Calculations on the reaction O-H* + Hf(NMe2)4 → O-Hf(NMe2)3* + HNMe2 (Hf(NMe2)4 = tetrakis(dimethylamido)hafnium) at a full inhibitor layer of 1-hexyne (bound by BuCCH + OH* → C6H9* + H2O; 5.0 per nm²), less one molecule per cell, on amorphous HfO2 surface with an OH density of 6.7 nm⁻² (supercell area of 1.19 nm²) with r²SCAN+rVV10 (remark: not checked against measurements; a surface atom is drawn up, over an unknown barrier; an unconfirmed saddle; one patch of a glass that a learned potential made) yield a saddle-point energy relative to the isolated reactants of 0.77 eV, an activation barrier relative to the adsorbed state of 1.60 eV and a shift of the transition-state energy by the inhibitor, inhibited less uninhibited surface, each at its best site of 2.83 eV.

With rev-vdW-DF2//r²SCAN+rVV10, we obtain for the reaction [C6H12BO2]* + MoCl5 → Cl* + [C6H12BO2]MoCl4* at a full inhibitor layer of pinacolborane (bound by HBpin → BC6H12O2* + ½ H2; 2.7 per nm²) on clean (110) surface of tungsten (supercell area of 1.48 nm²) (remark: not checked against measurements; the top may be a constrained point on the way into the layer; the top may be too high) a saddle-point energy relative to the isolated reactants of 0.36 eV.

With r²SCAN+rVV10, we obtain for the reaction Ru(C6H6)(chd) → C12H13Ru* + H* (by C-H scission; Ru(C6H6)(chd) = (benzene)(1,3-cyclohexadiene)ruthenium) at a full inhibitor layer of aniline (bound by aniline → C6H6N* + ½ H2; 5.4 per nm²), less one molecule per cell, on clean (111) surface of copper (supercell area of 1.48 nm²) (remark: not checked against measurements; a higher saddle may lie on the way; an unconfirmed saddle) a saddle-point energy relative to the isolated reactants of 3.17 eV, an activation barrier relative to the adsorbed state of 3.86 eV and a shift of the transition-state energy by the inhibitor, inhibited less uninhibited surface, each at its best site of 3.19 eV.

With rev-vdW-DF2//r²SCAN+rVV10, we obtain for the reaction [C4H9S]* + InMe3 → Me* + [C4H9S]InMe2 (InMe3 = trimethylindium) at a full inhibitor layer of butanethiol (bound by BuSH → C4H9S* + ½ H2; 5.6 per nm²) on bare TiN(100) (1.78 nm² cell) (remark: not checked against measurements; from a constrained structure, not a true saddle; the constraint may raise the top; the reference layer relaxed to a lower form) a saddle-point energy relative to the isolated reactants of 1.88 eV.